Computed values

monoclinic W2MoSi3Ge3 (C2)
functional: PBEsol
remark: doubtful: it includes the strain energy of another functional's geometry
energy of mixing from W2MoSi6 and W2MoGe6 in the C222 structure: 29.04 meV/atom